formula, space group, theory, heat of formation [eV per atom]
FeCo, "P-3m1, #164", r²SCAN, -0.2
LaEuPt2, "Amm2, #38", r²SCAN, -1.2
orthorhombic calcium silicon nitride, -, r²SCAN, -1.4
La4CuSn8, Pmm2, r²SCAN, -0.7